First-principles data

[PET-MAD, harmonic, on a structure that the potential relaxed and DFT didn't] HgBeSe2 (space group Pna21): lowest Γ-point optical phonon frequency from a machine-learned potential (negative if imaginary) = 30 cm^-1, highest Γ-point phonon frequency without LO-TO splitting (machine-learning potential) = 510 cm^-1, MLIP-predicted frequency of the softest cell-doubling mode (negative for an unstable mode) = 28 cm^-1, MLIP minimum phonon frequency ω_min (negative if imaginary, otherwise 0) = 0 cm^-1, maximum phonon frequency (machine-learning potential) = 522 cm^-1, first moment of the normalised phonon DOS from a machine-learned potential = 206 cm^-1
[PET-OMat, harmonic, on a structure that the potential relaxed and DFT didn't] CoTiW2S6 (space group Pmmn): lowest Γ-point optical phonon frequency from a machine-learned potential (negative if imaginary) = 24 cm^-1, highest Γ-point phonon frequency without LO-TO splitting (machine-learning potential) = 427 cm^-1, MLIP-predicted frequency of the softest cell-doubling mode (negative for an unstable mode) = 10 cm^-1, MLIP minimum phonon frequency ω_min (negative if imaginary, otherwise 0) = 0 cm^-1, maximum phonon frequency (machine-learning potential) = 427 cm^-1, first moment of the normalised phonon DOS from a machine-learned potential = 259 cm^-1
[PET-MAD, harmonic, on a structure that the potential relaxed and DFT didn't] Sn2O4Se (space group Cm, No. 8): lowest Γ-point optical phonon frequency from a machine-learned potential (negative if imaginary) = 10 cm^-1, highest Γ-point phonon frequency without LO-TO splitting (machine-learning potential) = 760 cm^-1, MLIP-predicted frequency of the softest cell-doubling mode (negative for an unstable mode) = -176 cm^-1, MLIP minimum phonon frequency ω_min (negative if imaginary, otherwise 0) = -176 cm^-1, maximum phonon frequency (machine-learning potential) = 773 cm^-1
[PET-MAD, harmonic, on a structure that the potential relaxed and DFT didn't] ScC3Bi4 (space group P3, No. 143): lowest Γ-point optical phonon frequency from a machine-learned potential (negative if imaginary) = 2 cm^-1, highest Γ-point phonon frequency without LO-TO splitting (machine-learning potential) = 1527 cm^-1, MLIP-predicted frequency of the softest cell-doubling mode (negative for an unstable mode) = 1 cm^-1, MLIP minimum phonon frequency ω_min (negative if imaginary, otherwise 0) = 0 cm^-1, maximum phonon frequency (machine-learning potential) = 1541 cm^-1, first moment of the normalised phonon DOS from a machine-learned potential = 389 cm^-1
[PET-MAD, harmonic, on a structure that the potential relaxed and DFT didn't] LaScHfO5 (space group Fdd2): lowest Γ-point optical phonon frequency from a machine-learned potential (negative if imaginary) = 69 cm^-1, highest Γ-point phonon frequency without LO-TO splitting (machine-learning potential) = 739 cm^-1, MLIP-predicted frequency of the softest cell-doubling mode (negative for an unstable mode) = 46 cm^-1, MLIP minimum phonon frequency ω_min (negative if imaginary, otherwise 0) = 0 cm^-1, maximum phonon frequency (machine-learning potential) = 741 cm^-1, first moment of the normalised phonon DOS from a machine-learned potential = 328 cm^-1
[a learned potential, harmonic, on a structure that the potential relaxed and DFT didn't] RuVO5 (space group P2/c): lowest Γ-point optical phonon frequency from a machine-learned potential (negative if imaginary) = 76 cm^-1, highest Γ-point phonon frequency without LO-TO splitting (machine-learning potential) = 945 cm^-1, MLIP-predicted frequency of the softest cell-doubling mode (negative for an unstable mode) = 48 cm^-1, MLIP minimum phonon frequency ω_min (negative if imaginary, otherwise 0) = 0 cm^-1, maximum phonon frequency (machine-learning potential) = 971 cm^-1, first moment of the normalised phonon DOS from a machine-learned potential = 415 cm^-1
[PET-MAD, harmonic, on a structure that the potential relaxed and DFT didn't] GaBa2Se3 (space group P21/m, No. 11): lowest Γ-point optical phonon frequency from a machine-learned potential (negative if imaginary) = 8 cm^-1, highest Γ-point phonon frequency without LO-TO splitting (machine-learning potential) = 310 cm^-1, MLIP-predicted frequency of the softest cell-doubling mode (negative for an unstable mode) = 4 cm^-1, MLIP minimum phonon frequency ω_min (negative if imaginary, otherwise 0) = 0 cm^-1, maximum phonon frequency (machine-learning potential) = 314 cm^-1, first moment of the normalised phonon DOS from a machine-learned potential = 113 cm^-1
[PET-MAD, harmonic, on a structure that the potential relaxed and DFT didn't] AlSi3N5 (space group P21/m): lowest Γ-point optical phonon frequency from a machine-learned potential (negative if imaginary) = 48 cm^-1, highest Γ-point phonon frequency without LO-TO splitting (machine-learning potential) = 1070 cm^-1, MLIP-predicted frequency of the softest cell-doubling mode (negative for an unstable mode) = 24 cm^-1, MLIP minimum phonon frequency ω_min (negative if imaginary, otherwise 0) = 0 cm^-1, maximum phonon frequency (machine-learning potential) = 1096 cm^-1, first moment of the normalised phonon DOS from a machine-learned potential = 590 cm^-1
[PET-OMat, harmonic, on a structure that the potential relaxed and DFT didn't] VHf2N4 (space group P63/mmc, No. 194): lowest Γ-point optical phonon frequency from a machine-learned potential (negative if imaginary) = 50 cm^-1, highest Γ-point phonon frequency without LO-TO splitting (machine-learning potential) = 704 cm^-1, MLIP-predicted frequency of the softest cell-doubling mode (negative for an unstable mode) = 30 cm^-1, MLIP minimum phonon frequency ω_min (negative if imaginary, otherwise 0) = 0 cm^-1, maximum phonon frequency (machine-learning potential) = 704 cm^-1, first moment of the normalised phonon DOS from a machine-learned potential = 354 cm^-1
[PET-OMat, harmonic, on a structure that the potential relaxed and DFT didn't] MoYb2N4 (space group Pnma, No. 62): lowest Γ-point optical phonon frequency from a machine-learned potential (negative if imaginary) = 69 cm^-1, highest Γ-point phonon frequency without LO-TO splitting (machine-learning potential) = 851 cm^-1, MLIP-predicted frequency of the softest cell-doubling mode (negative for an unstable mode) = 50 cm^-1, MLIP minimum phonon frequency ω_min (negative if imaginary, otherwise 0) = 0 cm^-1, maximum phonon frequency (machine-learning potential) = 860 cm^-1, first moment of the normalised phonon DOS from a machine-learned potential = 354 cm^-1
[a learned potential, harmonic, on a structure that the potential relaxed and DFT didn't] GeMoO5 (space group Ima2, No. 46): lowest Γ-point optical phonon frequency from a machine-learned potential (negative if imaginary) = -25 cm^-1, highest Γ-point phonon frequency without LO-TO splitting (machine-learning potential) = 1037 cm^-1, MLIP-predicted frequency of the softest cell-doubling mode (negative for an unstable mode) = -28 cm^-1, MLIP minimum phonon frequency ω_min (negative if imaginary, otherwise 0) = -28 cm^-1, maximum phonon frequency (machine-learning potential) = 1037 cm^-1
[PET-MAD, harmonic, on a structure that the potential relaxed and DFT didn't] platinum sesquioxide (Pt2O3) (space group Cmc21, No. 36): lowest Γ-point optical phonon frequency from a machine-learned potential (negative if imaginary) = -25 cm^-1, highest Γ-point phonon frequency without LO-TO splitting (machine-learning potential) = 731 cm^-1, MLIP-predicted frequency of the softest cell-doubling mode (negative for an unstable mode) = -25 cm^-1, MLIP minimum phonon frequency ω_min (negative if imaginary, otherwise 0) = -25 cm^-1, maximum phonon frequency (machine-learning potential) = 744 cm^-1